Relaxed structures from a DFT study of the reaction O-Al(iBu)2* + H2O → O-Al(iBu)(OH)* + isobutane (co-reactant's ligand exchange; following O-H* + Al(iBu)3 → O-Al(iBu)2* + isobutane; the grafted Al is bonded to one O and one OH of the surface) on α-cristobalite SiO2(101) with 4.9 single silanols per nm²

They can include metastable forms, forms that only their symmetry keeps from distorting, and reference structures, such as a clean host or a free molecule. Many lattices were held, and may come from another functional. Learned potentials proposed many of the starting structures, and made any amorphous part.

A slab (1 Al, 8 C, 35 H, 65 O and 32 Si atoms), relaxed in r2SCAN+rVV10 with the first 40 atoms held:
141
Lattice="12.8567 0 0 -2.0524 12.6918 0 0 0 27.5" pbc="T T F"
H 7.08 2.814 6
H 3.353 5.987 6
H -0.375 9.16 6
H 8.755 12.333 6
H 1.73 0.184 6.474
H 10.859 3.357 6.474
H 7.132 6.53 6.474
H 3.405 9.703 6.474
O 5.86 1.102 7.332
O 2.133 4.275 7.332
O 11.262 7.448 7.332
O 7.535 10.621 7.332
Si 6.589 2.542 7.355
Si 2.862 5.715 7.355
Si -0.866 8.888 7.355
Si 8.264 12.061 7.355
Si 2.254 0.295 7.843
O 9.267 0.518 7.773
Si 11.383 3.467 7.843
O 5.539 3.691 7.773
Si 7.656 6.64 7.843
O 1.812 6.864 7.773
Si 3.929 9.813 7.843
O 10.941 10.037 7.773
O 0 2.816 7.898
O 9.129 5.989 7.898
O 5.402 9.162 7.898
O 1.675 12.335 7.898
Si 5.232 0.017 8.345
O 2.383 1.84 8.29
Si 1.505 3.19 8.345
O 11.512 5.013 8.29
Si 10.634 6.363 8.345
O 7.785 8.186 8.29
Si 6.907 9.536 8.345
O 4.058 11.358 8.29
O 7.806 2.577 8.414
O 4.078 5.75 8.414
O 0.351 8.923 8.414
O 9.481 12.096 8.414
Si 9.111 1.723 8.842
O 10.409 2.681 8.864
Si 5.378 4.892 8.854
O 6.679 5.85 8.865
Si 1.647 8.064 8.853
O 2.956 9.015 8.868
Si 10.776 11.237 8.851
O -0.773 12.189 8.866
O 5.258 0.623 9.846
O 1.551 3.842 9.816
O 10.672 7.016 9.819
O 6.898 10.159 9.838
O 8.957 1.14 10.339
O 1.426 7.473 10.339
O 10.525 10.666 10.338
O 5.202 4.308 10.352
O 0.175 2.113 11.217
O 9.186 5.367 11.204
Si 4.612 0.356 11.305
Si 0.905 3.558 11.26
Si 10.003 6.764 11.259
O 5.49 8.521 11.341
Si 6.283 9.933 11.309
O 1.797 11.628 11.284
O -0.155 4.728 11.6
O 8.997 7.974 11.61
O 3.602 1.568 11.66
O 5.284 11.15 11.683
Si 9.491 1.403 11.844
Si 11.095 10.824 11.847
Si 5.696 4.499 11.885
Si 1.918 7.652 11.87
O -0.306 10.151 11.935
O 3.395 7.016 12.048
O 10.942 0.761 12.11
O 7.176 3.897 12.114
O 9.606 2.971 12.193
Si 8.717 4.312 12.345
O 5.797 6.068 12.27
O 2.058 9.198 12.293
O -1.607 12.381 12.255
O 5.788 0.395 12.433
Si 12.504 1.085 12.362
O 2.073 3.601 12.377
O 11.16 6.733 12.39
Si 4.915 7.414 12.377
O 7.472 9.973 12.402
Si 1.196 10.581 12.387
Si -0.385 5.854 12.744
O 8.423 0.669 12.812
Si 3.375 2.724 12.774
O 4.666 3.7 12.843
O 0.894 6.84 12.83
Si 8.78 9.091 12.763
O 10.064 10.068 12.844
Si 5.124 12.344 12.759
O -0.126 1.777 13.821
O 8.939 4.974 13.817
O 1.287 11.21 13.836
O 4.98 8.016 13.902
H 0.781 1.736 14.165
O 2.978 2.084 14.214
H 9.847 4.949 14.155
O -0.741 5.12 14.154
O 8.408 8.387 14.181
H -0.376 4.238 14.297
H 5.864 8.106 14.283
O 5.056 11.73 14.287
H 8.835 7.548 14.392
H 3.484 1.348 14.581
H -0.982 8.885 14.565
H 3.67 9.094 14.803
H 4.069 10.603 14.923
H 5.787 11.994 14.854
O 3.416 9.928 15.242
H 1.092 8.105 15.54
Al 1.65 10.61 15.457
H -1.115 11.168 15.491
C -0.869 9.002 15.654
H 10.244 10.299 15.838
H 4.813 0.1 15.989
H 11.697 6.874 16.027
C 0.634 9.005 15.981
C -1.538 10.32 16.044
H 10.198 7.83 16.115
C 11.272 7.834 16.334
H 3.099 0.201 16.362
C 1.94 12.262 16.51
H 0.749 8.865 17.068
H -1.402 10.518 17.113
H 11.378 7.912 17.422
H 4.336 11.636 17.725
H 3.242 10.284 18.041
C 2.256 12.219 18.011
C 3.458 11.326 18.303
H 4.559 0.541 18.36
H 0.757 10.735 18.52
H 0.18 12.402 18.636
C 1.044 11.752 18.81
H 3.729 11.354 19.363
H 1.252 11.746 19.884

A slab (1 Al, 8 C, 35 H, 65 O and 32 Si atoms), relaxed in r2SCAN+rVV10 with the first 40 atoms held:
141
Lattice="12.8567 0 0 -2.0524 12.6918 0 0 0 27.5" pbc="T T F"
H 7.08 2.814 6
H 3.353 5.987 6
H -0.375 9.16 6
H 8.755 12.333 6
H 1.73 0.184 6.474
H 10.859 3.357 6.474
H 7.132 6.53 6.474
H 3.405 9.703 6.474
O 5.86 1.102 7.332
O 2.133 4.275 7.332
O 11.262 7.448 7.332
O 7.535 10.621 7.332
Si 6.589 2.542 7.355
Si 2.862 5.715 7.355
Si -0.866 8.888 7.355
Si 8.264 12.061 7.355
Si 2.254 0.295 7.843
O 9.267 0.518 7.773
Si 11.383 3.467 7.843
O 5.539 3.691 7.773
Si 7.656 6.64 7.843
O 1.812 6.864 7.773
Si 3.929 9.813 7.843
O 10.941 10.037 7.773
O 0 2.816 7.898
O 9.129 5.989 7.898
O 5.402 9.162 7.898
O 1.675 12.335 7.898
Si 5.232 0.017 8.345
O 2.383 1.84 8.29
Si 1.505 3.19 8.345
O 11.512 5.013 8.29
Si 10.634 6.363 8.345
O 7.785 8.186 8.29
Si 6.907 9.536 8.345
O 4.058 11.358 8.29
O 7.806 2.577 8.414
O 4.078 5.75 8.414
O 0.351 8.923 8.414
O 9.481 12.096 8.414
Si 9.11 1.723 8.842
O 10.408 2.68 8.864
Si 5.378 4.891 8.854
O 6.678 5.85 8.865
Si 1.647 8.064 8.853
O 2.956 9.015 8.867
Si 10.777 11.237 8.851
O -0.773 12.188 8.866
O 5.258 0.625 9.845
O 1.553 3.841 9.817
O 10.671 7.015 9.819
O 6.894 10.16 9.837
O 8.955 1.138 10.338
O 1.429 7.472 10.34
O 10.527 10.666 10.338
O 5.199 4.307 10.352
O 0.169 2.115 11.215
O 9.18 5.371 11.205
Si 4.61 0.358 11.302
Si 0.904 3.558 11.26
Si 10 6.766 11.259
O 5.485 8.521 11.339
Si 6.279 9.933 11.308
O 1.794 11.63 11.279
O -0.154 4.732 11.594
O 8.997 7.978 11.61
O 3.598 1.569 11.654
O 5.278 11.15 11.683
Si 9.487 1.405 11.842
Si 11.093 10.827 11.848
Si 5.691 4.498 11.884
Si 1.916 7.654 11.872
O -0.307 10.156 11.94
O 10.938 0.762 12.109
O 7.172 3.896 12.113
O 3.394 7.019 12.055
O 9.603 2.973 12.188
Si 8.712 4.313 12.344
O 5.794 6.068 12.267
O 2.056 9.202 12.29
O -1.61 12.385 12.254
O 5.785 0.398 12.43
Si 12.499 1.088 12.361
O 2.068 3.597 12.381
O 11.157 6.732 12.39
Si 4.916 7.415 12.38
O 7.469 9.975 12.399
Si 1.197 10.586 12.386
Si -0.386 5.854 12.742
O 8.418 0.672 12.81
Si 3.372 2.72 12.774
O 4.66 3.7 12.841
O 0.89 6.843 12.828
Si 8.776 9.095 12.762
O 10.06 10.072 12.844
Si 5.12 12.345 12.757
O -0.131 1.782 13.819
O 8.934 4.972 13.817
O 1.301 11.219 13.833
O 4.992 8.018 13.904
O -0.741 5.113 14.149
H 0.774 1.738 14.167
O 2.982 2.069 14.212
H 9.842 4.948 14.156
O 8.399 8.391 14.18
H -0.38 4.228 14.286
H 5.88 8.108 14.277
O 5.056 11.728 14.284
H 8.833 7.559 14.398
H 3.476 1.311 14.55
H -0.972 8.925 14.548
H 3.693 9.088 14.831
H 4.08 10.603 14.926
H 5.755 12.035 14.87
O 3.434 9.927 15.259
Al 1.664 10.609 15.449
H 1.097 8.106 15.507
H -1.091 11.184 15.525
C -0.857 9.014 15.639
H 11.69 6.879 15.945
H 10.265 10.316 15.863
H 4.858 0.078 15.98
C 0.646 9.003 15.962
H 10.203 7.848 16.08
C -1.516 10.326 16.062
C 11.279 7.832 16.286
H 3.2 0.196 16.538
C 2.024 12.217 16.536
H 0.764 8.847 17.047
H -1.371 10.501 17.134
H 11.397 7.872 17.376
H 6.03 0.944 17.955
H 3.258 11.255 18.024
C 2.49 12.045 17.991
H 4.44 1.446 18.538
H 0.872 10.677 18.508
C 5.169 0.628 18.552
C 1.331 11.598 18.877
H 0.554 12.371 18.897
H 5.503 0.495 19.585
H 1.656 11.427 19.907

A slab (1 Al, 8 C, 35 H, 65 O and 32 Si atoms), relaxed in r2SCAN+rVV10 with the first 40 atoms held:
141
Lattice="12.8567 0 0 -2.0524 12.6918 0 0 0 27.5" pbc="T T F"
H 7.08 2.814 6
H 3.353 5.987 6
H -0.375 9.16 6
H 8.755 12.333 6
H 1.73 0.184 6.474
H 10.859 3.357 6.474
H 7.132 6.53 6.474
H 3.405 9.703 6.474
O 5.86 1.102 7.332
O 2.133 4.275 7.332
O 11.262 7.448 7.332
O 7.535 10.621 7.332
Si 6.589 2.542 7.355
Si 2.862 5.715 7.355
Si -0.866 8.888 7.355
Si 8.264 12.061 7.355
Si 2.254 0.295 7.843
O 9.267 0.518 7.773
Si 11.383 3.467 7.843
O 5.539 3.691 7.773
Si 7.656 6.64 7.843
O 1.812 6.864 7.773
Si 3.929 9.813 7.843
O 10.941 10.037 7.773
O 0 2.816 7.898
O 9.129 5.989 7.898
O 5.402 9.162 7.898
O 1.675 12.335 7.898
Si 5.232 0.017 8.345
O 2.383 1.84 8.29
Si 1.505 3.19 8.345
O 11.512 5.013 8.29
Si 10.634 6.363 8.345
O 7.785 8.186 8.29
Si 6.907 9.536 8.345
O 4.058 11.358 8.29
O 7.806 2.577 8.414
O 4.078 5.75 8.414
O 0.351 8.923 8.414
O 9.481 12.096 8.414
Si 9.112 1.723 8.839
O 10.408 2.683 8.864
Si 5.378 4.891 8.854
O 6.678 5.851 8.865
Si 1.648 8.064 8.852
O 2.955 9.017 8.867
Si 10.778 11.237 8.85
O -0.774 12.19 8.865
O 1.542 3.85 9.815
O 10.665 7.023 9.816
O 6.895 10.166 9.835
O 5.244 0.61 9.853
O 8.964 1.127 10.331
O 1.439 7.461 10.335
O 10.54 10.659 10.336
O 5.207 4.301 10.35
O 0.183 2.126 11.227
O 9.176 5.392 11.215
Si 4.61 0.371 11.324
Si 0.907 3.573 11.267
Si 9.996 6.785 11.259
O 5.47 8.542 11.332
Si 6.271 9.949 11.303
O 1.782 11.652 11.352
O -0.156 4.737 11.621
O 8.997 8 11.611
O 3.613 1.596 11.671
O 5.282 11.175 11.677
Si 9.509 1.41 11.827
Si 11.104 10.827 11.845
Si 5.711 4.506 11.878
Si 1.934 7.651 11.864
O -0.304 10.142 11.961
O 10.955 0.761 12.101
O 9.629 2.982 12.146
O 7.186 3.894 12.113
O 3.407 7.01 12.059
O 5.823 6.081 12.237
O -1.587 12.387 12.236
Si 8.728 4.311 12.34
O 2.079 9.2 12.266
O 5.798 0.423 12.439
Si 12.516 1.086 12.361
O 2.08 3.624 12.378
O 11.161 6.758 12.382
Si 4.93 7.417 12.369
O 7.454 9.984 12.4
Si 1.198 10.565 12.426
Si -0.386 5.881 12.747
O 8.437 0.697 12.804
Si 3.384 2.754 12.782
O 4.675 3.731 12.849
O 0.901 6.855 12.826
Si 8.77 9.119 12.761
O 10.05 10.099 12.838
Si 5.137 12.373 12.753
O -0.119 1.754 13.83
O 8.959 4.931 13.826
O 5.028 8.004 13.898
O 1.287 11.118 13.904
H 9.875 4.928 14.143
H 0.789 1.728 14.17
O 2.984 2.126 14.228
O -0.764 5.192 14.175
O 8.382 8.427 14.182
H 5.923 8.081 14.26
O 5.092 11.768 14.284
H -0.329 4.361 14.4
H 8.929 7.701 14.498
H 3.514 1.43 14.636
H -1.294 8.604 14.667
H 3.799 9.1 14.807
H 5.824 12.043 14.844
H 4.168 10.626 14.896
O 3.533 9.939 15.23
H -1.221 10.272 15.226
H 1.115 8.133 15.369
C -1.416 9.241 15.55
Al 1.765 10.568 15.514
H 4.729 0.193 15.949
H 10.395 9.195 15.87
C 0.99 8.878 16.174
H 3.047 0.081 16.438
C 1.967 12.255 16.524
C -0.461 8.835 16.663
H -0.717 7.806 16.962
H 1.652 8.529 16.983
H -0.465 10.777 17.631
H 4.527 12.253 17.56
H 3.838 10.643 17.819
C -0.66 9.727 17.884
H 5.103 1.657 18.028
C 2.407 12.281 17.993
C 3.802 11.683 18.155
H 11.173 9.663 18.267
H 3.415 1.431 18.495
C 4.417 1 18.576
H 1.708 11.657 18.57
H 0.023 9.451 18.694
H 4.134 11.714 19.196
H 4.71 1.015 19.631

A slab (1 Al, 8 C, 35 H, 65 O and 32 Si atoms), relaxed in r2SCAN+rVV10 with the first 40 atoms held:
141
Lattice="12.8567 0 0 -2.0524 12.6918 0 0 0 27.5" pbc="T T F"
H 7.08 2.814 6
H 3.353 5.987 6
H -0.375 9.16 6
H 8.755 12.333 6
H 1.73 0.184 6.474
H 10.859 3.357 6.474
H 7.132 6.53 6.474
H 3.405 9.703 6.474
O 5.86 1.102 7.332
O 2.133 4.275 7.332
O 11.262 7.448 7.332
O 7.535 10.621 7.332
Si 6.589 2.542 7.355
Si 2.862 5.715 7.355
Si -0.866 8.888 7.355
Si 8.264 12.061 7.355
Si 2.254 0.294 7.843
O 9.266 0.518 7.774
Si 11.383 3.467 7.843
O 5.539 3.691 7.774
Si 7.656 6.64 7.843
O 1.812 6.864 7.774
Si 3.929 9.813 7.843
O 10.942 10.037 7.774
O 0 2.816 7.898
O 9.129 5.989 7.898
O 5.402 9.162 7.898
O 1.675 12.335 7.898
Si 5.232 0.017 8.345
O 2.383 1.84 8.29
Si 1.505 3.19 8.345
O 11.512 5.013 8.29
Si 10.634 6.363 8.345
O 7.785 8.186 8.29
Si 6.907 9.536 8.345
O 4.058 11.358 8.29
O 7.806 2.577 8.414
O 4.078 5.75 8.414
O 0.351 8.923 8.414
O 9.48 12.096 8.414
Si 1.646 8.064 8.844
Si 9.106 1.719 8.859
O 10.408 2.675 8.867
Si 5.377 4.891 8.853
O 6.679 5.85 8.868
O 2.957 9.011 8.869
Si 10.787 11.239 8.855
O -0.775 12.203 8.863
O 5.245 0.69 9.814
O 1.529 3.857 9.808
O 10.651 7.006 9.827
O 6.906 10.145 9.841
O 1.395 7.449 10.313
O 8.929 1.151 10.367
O 5.186 4.312 10.351
O 10.65 10.661 10.357
O 0.075 2.184 11.209
Si 0.854 3.603 11.242
O 1.804 11.678 11.207
Si 4.587 0.425 11.264
O 9.207 5.347 11.25
Si 10.001 6.759 11.279
Si 6.31 9.939 11.322
O 5.525 8.526 11.409
O 3.558 1.61 11.647
O -0.175 4.799 11.583
O 8.991 7.969 11.643
O 5.288 11.145 11.661
Si 1.921 7.663 11.824
Si 9.424 1.364 11.899
Si 5.669 4.505 11.885
Si -1.689 10.897 11.881
O 3.385 6.986 11.977
O 10.896 0.756 12.146
O 7.145 3.9 12.116
O 2.109 9.221 12.167
O -0.225 10.295 12.16
O -1.612 12.471 12.231
O 9.529 2.93 12.28
O 5.78 6.069 12.28
O 5.783 0.475 12.363
Si 12.448 1.142 12.362
O 2.022 3.638 12.354
Si 8.682 4.302 12.381
O 11.162 6.777 12.404
Si 4.887 7.405 12.379
O 7.52 10.001 12.391
Si 1.347 10.642 12.39
Si -0.377 5.907 12.749
Si 5.033 12.311 12.75
Si 3.322 2.768 12.763
O 4.627 3.724 12.843
O 0.899 6.901 12.825
Si 8.842 9.133 12.759
O 10.108 10.125 12.83
O 8.381 0.576 12.866
O -0.166 1.837 13.817
O 8.862 4.993 13.847
O 1.759 11.276 13.784
O 4.937 8.001 13.905
H 0.746 1.8 14.148
O 2.888 2.161 14.201
H 9.761 4.991 14.205
O -0.695 5.178 14.169
O 8.612 8.511 14.245
O 4.664 11.607 14.201
H -0.358 4.282 14.294
H 8.552 7.554 14.336
H 4.209 7.764 14.494
H 2.343 8.433 14.584
H 5.402 11.004 14.63
H 3.515 1.66 14.743
H 5.902 9.164 14.814
H 7.211 9.91 15.097
Al 2.927 11.41 15.091
O 6.257 9.972 15.241
H 5.189 1.259 15.395
H 0.374 9.718 15.353
H 0.101 7.973 15.482
C 2.192 8.554 15.669
H 2.007 6.393 15.948
C 0.698 8.807 15.863
C 4.812 0.442 16.04
H 3.741 0.638 16.225
C 3.035 9.746 16.16
H 3.646 7.006 16.251
C 2.577 7.238 16.35
H 4.082 9.433 16.286
H 7.478 0.984 16.512
H 0.474 8.92 16.93
H 5.185 11.972 16.929
H 2.713 9.985 17.187
C 7.034 0.306 17.251
C 5.538 0.574 17.392
H 5.711 2.733 17.392
H 2.379 7.3 17.425
C 5.299 1.941 18.028
H 3.073 12.503 18.069
H 7.555 0.461 18.2
H 4.23 2.138 18.153
H 5.776 2.02 19.011

A slab (1 Al, 4 C, 25 H, 65 O and 32 Si atoms), relaxed in r2SCAN+rVV10 with the first 40 atoms held:
127
Lattice="12.8567 0 0 -2.0524 12.6918 0 0 0 27.5" pbc="T T F"
H 7.08 2.814 6
H 3.353 5.987 6
H -0.375 9.16 6
H 8.755 12.333 6
H 1.73 0.184 6.474
H 10.859 3.357 6.474
H 7.132 6.53 6.474
H 3.405 9.703 6.474
O 5.86 1.102 7.332
O 2.133 4.275 7.332
O 11.262 7.448 7.332
O 7.535 10.621 7.332
Si 6.589 2.542 7.355
Si 2.862 5.715 7.355
Si -0.866 8.888 7.355
Si 8.264 12.061 7.355
Si 2.254 0.295 7.843
O 9.267 0.518 7.773
Si 11.383 3.467 7.843
O 5.539 3.691 7.773
Si 7.656 6.64 7.843
O 1.812 6.864 7.773
Si 3.929 9.813 7.843
O 10.941 10.037 7.773
O 0 2.816 7.898
O 9.129 5.989 7.898
O 5.402 9.162 7.898
O 1.675 12.335 7.898
Si 5.232 0.017 8.345
O 2.383 1.84 8.29
Si 1.505 3.19 8.345
O 11.512 5.013 8.29
Si 10.634 6.363 8.345
O 7.785 8.186 8.29
Si 6.907 9.536 8.345
O 4.058 11.358 8.29
O 7.806 2.577 8.414
O 4.078 5.75 8.414
O 0.351 8.923 8.414
O 9.481 12.096 8.414
Si 1.651 8.063 8.85
Si 9.106 1.719 8.857
O 10.407 2.675 8.867
Si 5.378 4.894 8.856
O 6.682 5.849 8.864
O 2.953 9.021 8.865
Si 10.782 11.237 8.856
O -0.776 12.196 8.864
O 5.219 0.677 9.817
O 1.515 3.835 9.821
O 10.649 7.004 9.825
O 6.936 10.191 9.818
O 1.46 7.45 10.33
O 8.922 1.15 10.366
O 5.192 4.348 10.366
O 10.601 10.653 10.353
O 0.035 2.196 11.249
O 9.179 5.352 11.244
O 5.444 8.529 11.2
Si 6.249 9.932 11.245
O 1.665 11.754 11.241
Si 4.513 0.469 11.253
Si 0.829 3.612 11.26
Si 9.966 6.771 11.261
O 3.551 1.708 11.608
O -0.193 4.829 11.568
O 8.945 7.983 11.58
O 5.219 11.14 11.573
Si 9.383 1.369 11.908
Si 5.637 4.574 11.909
Si 1.912 7.718 11.863
Si 11.064 10.877 11.894
O 2.039 9.294 12.149
O 10.849 0.779 12.199
O 7.106 3.963 12.18
O 3.384 7.117 12.151
O -0.33 10.273 12.184
O -1.695 12.45 12.239
O 5.719 0.471 12.349
O 9.459 2.932 12.292
O 5.768 6.144 12.288
Si 12.412 1.147 12.397
O 1.974 3.656 12.395
Si 8.657 4.329 12.398
O 11.115 6.8 12.4
Si 4.925 7.516 12.365
O 7.389 9.961 12.39
Si 1.227 10.677 12.393
Si -0.409 5.94 12.73
Si 8.721 9.099 12.736
Si 4.975 12.3 12.658
O 8.316 0.552 12.84
Si 3.301 2.807 12.79
O 0.854 6.946 12.815
O 9.985 10.102 12.829
O 4.573 3.814 12.853
O 5.162 8.279 13.798
O 1.606 11.275 13.814
O -0.169 1.814 13.856
O 8.911 5.025 13.851
O -0.747 5.206 14.146
O 8.362 8.369 14.148
O 4.553 11.494 14.082
H 0.752 1.781 14.165
O 2.946 2.124 14.2
H 9.826 4.988 14.171
H 6.06 8.196 14.155
H 4.915 10.592 14.166
H -0.331 4.352 14.317
H 8.728 7.488 14.298
H 3.623 1.549 14.664
H 1.373 8.84 14.855
Al 2.807 11.59 15.018
O 4.736 0.604 15.354
H 2.628 7.788 15.524
C 1.72 8.349 15.769
H 5.135 0.993 16.133
H 0.949 7.63 16.066
H 4.026 9.713 16.267
H 0.343 10.682 16.269
C 3.134 10.323 16.478
C 1.978 9.382 16.862
C 0.704 10.165 17.168
H 3.41 10.924 17.36
H -0.099 9.505 17.508
H 2.26 8.836 17.775
H 0.872 10.917 17.946

A slab (1 Al, 4 C, 25 H, 65 O and 32 Si atoms), relaxed in r2SCAN+rVV10 with the first 40 atoms held:
127
Lattice="12.8567 0 0 -2.0524 12.6918 0 0 0 27.5" pbc="T T F"
H 7.08 2.814 6
H 3.353 5.987 6
H -0.375 9.16 6
H 8.755 12.333 6
H 1.73 0.184 6.474
H 10.859 3.357 6.474
H 7.132 6.53 6.474
H 3.405 9.703 6.474
O 5.86 1.102 7.332
O 2.133 4.275 7.332
O 11.262 7.448 7.332
O 7.535 10.621 7.332
Si 6.589 2.542 7.355
Si 2.862 5.715 7.355
Si -0.866 8.888 7.355
Si 8.264 12.061 7.355
Si 2.254 0.295 7.843
O 9.267 0.518 7.773
Si 11.383 3.467 7.843
O 5.539 3.691 7.773
Si 7.656 6.64 7.843
O 1.812 6.864 7.773
Si 3.929 9.813 7.843
O 10.941 10.037 7.773
O 0 2.816 7.898
O 9.129 5.989 7.898
O 5.402 9.162 7.898
O 1.675 12.335 7.898
Si 5.232 0.017 8.345
O 2.383 1.84 8.29
Si 1.505 3.19 8.345
O 11.512 5.013 8.29
Si 10.634 6.363 8.345
O 7.785 8.186 8.29
Si 6.907 9.536 8.345
O 4.058 11.358 8.29
O 7.806 2.577 8.414
O 4.078 5.75 8.414
O 0.351 8.923 8.414
O 9.481 12.096 8.414
Si 1.651 8.063 8.85
Si 9.106 1.719 8.857
O 10.407 2.675 8.867
Si 5.378 4.894 8.856
O 6.682 5.849 8.864
O 2.953 9.021 8.865
Si 10.782 11.237 8.856
O -0.776 12.196 8.864
O 5.218 0.675 9.819
O 1.516 3.835 9.821
O 10.649 7.005 9.824
O 6.936 10.191 9.818
O 1.461 7.449 10.33
O 8.921 1.151 10.366
O 5.192 4.349 10.366
O 10.601 10.654 10.353
O 0.037 2.195 11.248
O 9.177 5.353 11.242
O 5.441 8.532 11.2
Si 6.247 9.934 11.244
O 1.663 11.757 11.25
Si 4.513 0.47 11.256
Si 0.829 3.612 11.259
Si 9.964 6.771 11.26
O 3.553 1.711 11.608
O -0.194 4.827 11.567
O 8.943 7.984 11.579
O 5.219 11.144 11.568
Si 9.382 1.371 11.907
Si 5.637 4.577 11.91
Si 1.911 7.718 11.863
Si 11.062 10.877 11.895
O 2.036 9.294 12.147
O 10.849 0.781 12.198
O 7.105 3.965 12.182
O 3.384 7.118 12.154
O -0.333 10.273 12.185
O -1.696 12.45 12.242
O 9.459 2.934 12.292
O 5.768 6.147 12.287
O 5.72 0.473 12.351
Si 12.411 1.147 12.397
O 1.974 3.656 12.396
Si 8.656 4.331 12.397
O 11.114 6.799 12.399
Si 4.924 7.518 12.366
O 7.386 9.961 12.39
Si 1.224 10.676 12.398
Si -0.41 5.939 12.729
Si 8.719 9.099 12.736
Si 4.976 12.302 12.656
O 8.317 0.553 12.84
Si 3.302 2.809 12.791
O 0.852 6.945 12.813
O 9.982 10.102 12.828
O 4.573 3.818 12.854
O 5.164 8.282 13.798
O 1.602 11.265 13.824
O -0.17 1.817 13.855
O 8.912 5.028 13.85
O -0.748 5.205 14.145
O 8.359 8.368 14.147
O 4.554 11.492 14.079
H 0.75 1.783 14.166
O 2.949 2.125 14.2
H 9.827 4.991 14.17
H 6.062 8.199 14.154
H 4.918 10.591 14.163
H -0.336 4.349 14.314
H 8.724 7.487 14.297
H 3.624 1.548 14.664
H 1.423 8.848 14.823
Al 2.813 11.582 15.016
O 4.734 0.594 15.358
H 2.657 7.776 15.496
C 1.748 8.342 15.734
H 0.971 7.623 16.008
H 5.153 0.989 16.123
H 4.046 9.715 16.261
C 3.144 10.315 16.472
C 2.019 9.337 16.858
H 1.096 9.91 17.03
H 3.417 10.91 17.358
H 3.264 7.999 18.02
C 2.352 8.592 18.15
H 1.546 7.908 18.438
H 2.522 9.285 18.977

A slab (1 Al, 4 C, 25 H, 65 O and 32 Si atoms), relaxed in r2SCAN+rVV10 with the first 40 atoms held:
127
Lattice="12.8567 0 0 -2.0524 12.6918 0 0 0 27.5" pbc="T T F"
H 7.08 2.814 6
H 3.353 5.987 6
H -0.375 9.16 6
H 8.755 12.333 6
H 1.73 0.184 6.474
H 10.859 3.357 6.474
H 7.132 6.53 6.474
H 3.405 9.703 6.474
O 5.86 1.102 7.332
O 2.133 4.275 7.332
O 11.262 7.448 7.332
O 7.535 10.621 7.332
Si 6.589 2.542 7.355
Si 2.862 5.715 7.355
Si -0.866 8.888 7.355
Si 8.264 12.061 7.355
Si 2.254 0.295 7.843
O 9.267 0.518 7.773
Si 11.383 3.467 7.843
O 5.539 3.691 7.773
Si 7.656 6.64 7.843
O 1.812 6.864 7.773
Si 3.929 9.813 7.843
O 10.941 10.037 7.773
O 0 2.816 7.898
O 9.129 5.989 7.898
O 5.402 9.162 7.898
O 1.675 12.335 7.898
Si 5.232 0.017 8.345
O 2.383 1.84 8.29
Si 1.505 3.19 8.345
O 11.512 5.013 8.29
Si 10.634 6.363 8.345
O 7.785 8.186 8.29
Si 6.907 9.536 8.345
O 4.058 11.358 8.29
O 7.806 2.577 8.414
O 4.078 5.75 8.414
O 0.351 8.923 8.414
O 9.481 12.096 8.414
Si 9.105 1.718 8.859
O 10.407 2.674 8.867
Si 5.378 4.894 8.854
O 6.682 5.849 8.864
Si 1.65 8.064 8.851
O 2.953 9.021 8.865
Si 10.783 11.237 8.858
O -0.776 12.198 8.863
O 5.215 0.672 9.82
O 1.512 3.839 9.818
O 10.651 7 9.826
O 6.937 10.207 9.811
O 1.456 7.46 10.335
O 8.917 1.148 10.369
O 5.192 4.341 10.361
O 10.615 10.651 10.356
O 0.032 2.202 11.247
O 5.458 8.519 11.155
Si 6.251 9.927 11.235
Si 4.516 0.469 11.26
Si 0.825 3.618 11.255
O 9.194 5.341 11.254
Si 9.973 6.764 11.265
O 1.662 11.758 11.263
O 3.56 1.714 11.613
O -0.193 4.837 11.563
O 8.948 7.974 11.583
O 5.209 11.116 11.589
Si 9.377 1.357 11.912
Si 5.641 4.571 11.902
Si 1.916 7.725 11.866
Si 11.07 10.88 11.9
O 3.394 7.126 12.135
O 10.849 0.774 12.196
O 7.108 3.959 12.175
O 2.041 9.299 12.165
O -0.326 10.283 12.212
O -1.695 12.455 12.239
O 5.728 0.463 12.349
O 9.452 2.918 12.306
O 5.778 6.143 12.268
Si 4.94 7.517 12.329
Si 12.409 1.15 12.394
O 1.975 3.668 12.384
Si 8.658 4.321 12.403
O 11.124 6.806 12.403
O 7.393 9.955 12.377
Si 1.234 10.683 12.422
Si -0.401 5.943 12.733
Si 8.724 9.096 12.732
Si 4.971 12.281 12.671
O 8.32 0.526 12.845
Si 3.298 2.821 12.784
O 0.866 6.947 12.823
O 9.986 10.1 12.826
O 4.573 3.825 12.851
O 5.197 8.301 13.745
O 1.627 11.277 13.842
O -0.173 1.821 13.852
O 8.906 5.018 13.858
O -0.738 5.203 14.145
H 6.091 8.209 14.113
O 8.357 8.373 14.146
H 4.872 10.549 14.142
O 4.541 11.467 14.098
H 0.749 1.792 14.159
O 2.933 2.148 14.197
H 9.819 4.982 14.181
H -0.331 4.343 14.307
H 8.723 7.494 14.305
H 3.644 1.599 14.646
H 2.868 8.682 14.789
Al 2.811 11.686 15.036
O 4.841 0.73 15.232
H 1.359 8.597 15.704
C 2.437 8.413 15.759
H 2.593 7.338 15.897
H 5.219 1.127 16.018
H 5.094 9.407 16.073
C 2.769 10.724 16.737
C 3.081 9.227 16.878
H 4.825 7.924 16.991
C 4.586 8.991 16.951
H 1.716 10.892 17.021
H 3.345 11.289 17.485
H 2.658 8.869 17.829
H 5.018 9.472 17.833
